Simulation summary

Q: What does HSE12s give for Nb₄TeS (Imma) (remark: doubtful: it includes the strain energy of another functional's geometry)?
A: The excess enthalpy over a mechanical mixture of P4/nmm Nb₂Te and P4/nmm Nb₂S is -11.28 meV per atom.